harmonic transition-state theory on r²SCAN+rVV10//rev-vdW-DF2 gives the reaction Ir(CH2CHCHCH2)(Cp)* → Ir(CH2CHCCH2)(Cp)* + H* on Ir(111) precovered with 1.9 (Cp) per nm² (1.61 nm² surface supercell) (remark: the same calculation in rev-vdW-DF2 missed its lab check on clean surfaces' barriers; the layer has a lower arrangement that the search missed; any barrier to entering the layer is left out; may be too fast, as any rise to the separated fragments isn't counted) a log10 of the reactive sticking coefficient at 300 °C, neglecting site blocking by the layer of 0.0.

harmonic transition-state theory on optB88-vdW//rev-vdW-DF2 gives the reaction Si3H8* → SiH3SiHSiH3* + H* on Si-terminated IrSi(011) (axes b < a < c) precovered with 2.5 CH2CHCH2 per nm² (1.57 nm² surface supercell) (remark: the same calculation in rev-vdW-DF2 missed its lab check on clean surfaces' barriers; the layer rearranges into a higher form than its reference, and a lower one may exist) a log10 of the reactive sticking coefficient at 300 °C, neglecting site blocking by the layer of -8.9.

harmonic transition-state theory on RPBE//rev-vdW-DF2 predicts that *BH3 → *BH2 + *H on N(CH3)2*-precovered Mo(110), 2.7 N(CH3)2* nm⁻² (1.12 nm² surface supercell) (remark: any barrier to entering the layer is left out) has a log10 of the reactive sticking coefficient at 300 °C, neglecting site blocking by the layer of 0.0.

harmonic transition-state theory on optB88-vdW//rev-vdW-DF2 predicts that the elementary step RuF5(ads) → RuF4(ads) + F(ads) on CsCl-structured RuSi(110) terminated by both Ru and Si, at N(CH3)2 precoverage of 3.1 nm⁻² (0.97 nm² surface supercell) (remark: the same calculation in rev-vdW-DF2 missed its lab check on clean surfaces' barriers; the saddle has no imaginary mode on a rigid slab; may be too fast, as any rise to the separated fragments isn't counted) has a log10 of the reactive sticking coefficient at 300 °C, neglecting site blocking by the layer of 0.0.

harmonic transition-state theory on r²SCAN+rVV10//rev-vdW-DF2 predicts that the dissociation of adsorbed RhCl(CO)2 into adsorbed Rh(CO)2 and Cl on H-precovered Rh(211) (11.2 H atoms per nm²) (1.07 nm² surface supercell) (remark: the same calculation in rev-vdW-DF2 missed its lab check on clean surfaces' barriers; the barrier may be too high, as the path starts above the reactants' lowest state; any barrier to entering the layer is left out; the slab's lower magnetic state isn't used; may be too fast, as any rise to the separated fragments isn't counted) has a log10 of the reactive sticking coefficient at 300 °C, neglecting site blocking by the layer of 0.0.

harmonic transition-state theory on RPBE//rev-vdW-DF2 gives RhF6* scission to RhF5* + F* on Si-terminated RhSi (011) (MnP structure type, axis convention b < a < c) precovered by 12.6 H nm⁻² (1.58 nm² surface supercell) (remark: any barrier to entering the layer is left out; may be too fast, as any rise to the separated fragments isn't counted) a log10 of the reactive sticking coefficient at 300 °C, neglecting site blocking by the layer of 0.0.

harmonic transition-state theory on optB88-vdW//rev-vdW-DF2 predicts that N2H4* → 2 NH2* on C2H5-precovered Ru(10-15) (5.9 C2H5/nm²) (1.35 nm² surface supercell) (remark: the same calculation in rev-vdW-DF2 missed its lab check on clean surfaces' barriers; the layer has a lower arrangement that the search missed; the layer rearranges into a higher form than its reference, and a lower one may exist; the search may have missed a lower arrangement of the layer; any barrier to entering the layer is left out) has a log10 of the reactive sticking coefficient at 300 °C, neglecting site blocking by the layer of -0.2.

harmonic transition-state theory on rev-vdW-DF2 predicts that the reaction W(CH3)6* → W(CH2)(CH3)5* + H* on Si-terminated tetragonal WSi2(112) precovered with 7.2 H per nm² (1.24 nm² cell) (remark: this method missed its lab check on clean surfaces' barriers; any barrier to entering the layer is left out; only an estimate, as no saddle converged; may be too fast, as any rise to the separated fragments isn't counted) has a log10 of the reactive sticking coefficient at 300 °C, neglecting site blocking by the layer of -6.1.

harmonic transition-state theory on RPBE//rev-vdW-DF2 predicts that the reaction Si3H8* → SiH3SiH2* + SiH3* on Ni-terminated δ-Ni2Si(100) (axes b < a < c) precovered with 2.9 CH2CHCH2 per nm² (1.05 nm² surface supercell) (remark: the layer rearranges into a higher form than its reference, and a lower one may exist) has a log10 of the reactive sticking coefficient at 300 °C, neglecting site blocking by the layer of -10.7.

harmonic transition-state theory on optB88-vdW//rev-vdW-DF2 predicts that the splitting of H2* into 2 H* on Al-terminated Al3Ti(110) with Cl precoverage of 11.4 per nm² (1.4 nm² surface supercell) (remark: the same calculation in rev-vdW-DF2 missed its lab check on clean surfaces' barriers; the layer has a lower arrangement that the search missed; the barrier may be far too high, as the path may not begin at the reactant's lowest pose; the surface itself rearranges; may include a further rebuilding of the surface; a lower path may have been missed; DFT didn't follow the whole path) has a log10 of the reactive sticking coefficient at 300 °C, neglecting site blocking by the layer of -7.9.

harmonic transition-state theory on optB88-vdW//rev-vdW-DF2 predicts that the elementary step RuH2(PF3)4* ⟶ RuH2(PF3)3* + PF3* on RuAl(100) (Al termination) precovered with 1.9 CH3CH(CH2)CH3/nm² (1.61 nm² surface supercell) (remark: the same calculation in rev-vdW-DF2 missed its lab check on clean surfaces' barriers; any barrier to entering the layer is left out; may be too fast, as any rise to the separated fragments isn't counted; further bonds break past the saddle) has a log10 of the reactive sticking coefficient at 300 °C, neglecting site blocking by the layer of 0.0.

harmonic transition-state theory on rev-vdW-DF2 gives Al(CH3)2Cl* ⟶ Al(CH3)Cl* + CH3* on Al/Sc-terminated Al3Sc(111) with a N(CH3)2 areal density of 4.3 per nm² (1.16 nm² surface supercell) (remark: this method missed its lab check on clean surfaces' barriers; the saddle has no imaginary mode on a rigid slab; the layer rearranges into a higher form than its reference, and a lower one may exist; may be too fast, as any rise to the separated fragments isn't counted) a log10 of the reactive sticking coefficient at 300 °C, neglecting site blocking by the layer of -15.6.

harmonic transition-state theory on RPBE//rev-vdW-DF2 predicts that the reaction Cu(Me-amd)* → Cu(CH3NC(CH3)NCH2)* + H* on Al-terminated θ-CuAl2(001) precovered with 16.4 H per nm² (1.46 nm² cell, Me-amd: N,N'-dimethylacetamidinate) (remark: the barrier may be too high, as the path starts above the reactants' lowest state; the surface itself rearranges; the layer rearranges into a higher form than its reference, and a lower one may exist; the search may have missed a lower arrangement of the layer; may include a further rebuilding of the surface; may be too fast, as any rise to the separated fragments isn't counted) has a log10 of the reactive sticking coefficient at 300 °C, neglecting site blocking by the layer of -3.8.

harmonic transition-state theory on r²SCAN+rVV10//rev-vdW-DF2 predicts that the reaction Si2H6* → 2 SiH3* on Co/Si-terminated CoSi(100) precovered with 0.6 iPr-dad per nm² (1.56 nm² cell, iPr-dad: 1,4-diisopropyl-1,4-diazabutadiene) (remark: the same calculation in rev-vdW-DF2 missed its lab check on clean surfaces' barriers; the slab's lower magnetic state isn't used) has a log10 of the reactive sticking coefficient at 300 °C, neglecting site blocking by the layer of 0.0.

harmonic transition-state theory on rev-vdW-DF2 predicts that the reaction AlH3(N(CH3)3)* → AlH3* + N(CH3)3* on Al-terminated γ-TiAl(110) precovered with 8.8 Cl per nm² (1.37 nm² cell) (remark: this method missed its lab check on clean surfaces' barriers; the layer has a lower arrangement that the search missed; the surface itself rearranges; counts from the reactant's rearranged layer; the search may have missed a lower arrangement of the layer; may include a further rebuilding of the surface; the layer is metastable; only an estimate, as no saddle converged; may be too fast, as any rise to the separated fragments isn't counted) has a log10 of the reactive sticking coefficient at 300 °C, neglecting site blocking by the layer of 0.0.

harmonic transition-state theory on optB88-vdW//rev-vdW-DF2 gives the reaction Ni(Me-amd)2* → Ni(Me-amd)* + Me-amd* on Al/Ni-terminated NiAl(110) precovered with 5.5 C2H5 per nm² (1.64 nm² cell, Me-amd: N,N'-dimethylacetamidinate) (remark: the same calculation in rev-vdW-DF2 missed its lab check on clean surfaces' barriers; the barrier may be far too high, as the path may not begin at the reactant's lowest pose; counts from the reactant's rearranged layer; the top may be too high, as its layer is in a higher form than the reactant's; the search may have missed a lower arrangement of the layer; the barrier may be far too high, as the top wasn't joined to the reactant; getting through the layer probably has a higher barrier; no saddle, as the path falls straight to the products; may be too fast, as any rise to the separated fragments isn't counted) a log10 of the reactive sticking coefficient at 300 °C, neglecting site blocking by the layer of -12.3.

harmonic transition-state theory on rev-vdW-DF2 gives the reaction Ti(CH3)Cl3* → Ti(CH2)Cl3* + H* on Si-terminated C54-TiSi2(111) precovered with 10.3 Cl per nm² (1.36 nm² cell) (remark: this method missed its lab check on clean surfaces' barriers; the layer has a lower arrangement that the search missed; the surface itself rearranges; counts from the reactant's rearranged layer; the top may be too high, as its layer is in a higher form than the reactant's; may include a further rebuilding of the surface; may be too fast, as any rise to the separated fragments isn't counted) a log10 of the reactive sticking coefficient at 300 °C, neglecting site blocking by the layer of -16.9.

harmonic transition-state theory on r²SCAN+rVV10//rev-vdW-DF2 gives the reaction PtCl2(CO)2* → PtCl2(CO)* + CO* on Si-terminated PtSi(011) (axes b < a < c) precovered with 15.8 Si per nm² (1.58 nm² surface supercell) (remark: the same calculation in rev-vdW-DF2 missed its lab check on clean surfaces' barriers; the search may have missed a lower arrangement of the layer; only an estimate, as no saddle converged; may be too fast, as any rise to the separated fragments isn't counted) a log10 of the reactive uptake coefficient per gas-surface collision at T = 300 °C of 0.0.

harmonic transition-state theory on RPBE//rev-vdW-DF2 gives Co(CH2CHCH2)(CO)3* dissociation to Co(CH2CHCH)(CO)3* + H* on the (111) face of Si-terminated CoSi2 carrying 5.4 CH3 per nm² (1.49 nm² surface supercell) (remark: the surface itself rearranges; any barrier to entering the layer is left out; may be too fast, as any rise to the separated fragments isn't counted) a log10 of the reactive sticking coefficient at 300 °C, neglecting site blocking by the layer of -22.4.

harmonic transition-state theory on optB88-vdW//rev-vdW-DF2 predicts that the reaction MoI4* → MoI3* + I* on Si-terminated Mo3Si(110) precovered with 7.4 CH3 per nm² (1.35 nm² cell) (remark: the same calculation in rev-vdW-DF2 missed its lab check on clean surfaces' barriers; the layer has a lower arrangement that the search missed; the layer rearranges into a higher form than its reference, and a lower one may exist; any barrier to entering the layer is left out; only an estimate, as no saddle converged; may be too fast, as any rise to the separated fragments isn't counted) has a log10 of the reactive sticking coefficient at 300 °C, neglecting site blocking by the layer of -6.3.